First-principles data

When Ta₃Nb₂C₅ [Cm] (+1.5% uniaxial strain along [001]) is calculated with DFT (PBEsol), the lattice constant a is 12.50 Å, the lattice constant b is 3.020 Å, the lattice constant c is 6.054 Å, the density is 11.50 g/cm³, the mean distance to the nearest neighbour is 2.240 Å and the shortest distance from Ta to its first shell of neighbours is 2.230 Å.

We ran DFT (PBEsol) on CoAl₂ [P-3m1] and found that its lattice constant a is 2.758 Å, its lattice constant c is 6.064 Å, its density is 4.693 g/cm³, its mean distance to the nearest neighbour is 2.427 Å, its shortest distance from Co to its first shell of neighbours is 2.427 Å and its longest distance from Co to its first shell of neighbours is 2.427 Å.